Simulation summary

| Crystal | Case | Functional | Remark | Result |
|---|---|---|---|---|
| Mo(110) with 0.9 F/nm² on the terrace | etch step *MoO + *F → MoOF(g) (the Mo is an adatom, and takes F from the terrace), 1.12 nm² supercell | r2SCAN+rVV10 | - | zero-point correction to the activation barrier -0.01 eV |
| tetragonal diplatinum silicide | - | r2SCAN + Boltzmann transport | this method missed its lab check | phonon-limited electrical resistivity along a at 295 K 4.60 μΩ cm; ρ<sub>ph</sub> along the c axis at 295 K 3.39 μΩ cm; phonon-limited electrical resistivity at 295 K, averaged over directions 4.11 μΩ cm |
| Si(100)-(2×1), with one OH and one H on each dimer, and every OH on the same side of the row | surface O atom (bonded to H, and to Si of the adsorbate; donating an H bond to O; 1.8 Å above the adsorbate-free surface's top heavy atom) beside reacted SiHCl3 (split into Cl2H2OSi (with OH from the slab, with no bond to the surface) and Cl (on Si)), coverage 0.85 per nm² | r2SCAN ΔSCF on r2SCAN+rVV10 geometries | its lab check passed, but had no case like this; other products may be lower | O 1s XPS binding energy referred to the vacuum level of the surface before adsorption and calibrated to a single measured peak 536.79 eV |
| monoclinic (P21/c) HfO2 with In on 6.25% of the cation sites and compensating vacancies on 1.56% of the O sites | clamped to the polar phase's (111) plane at -2% biaxial strain, in its own lowest orientation, one quasi-random Hf30In2O63 cell | r2SCAN+rVV10 | the monoclinic phase is strongly distorted | V per cation 34.24 Å³; (σ<sub>xx</sub> + σ<sub>yy</sub>)/2 with z along the plane normal, tensile positive -3.4 GPa |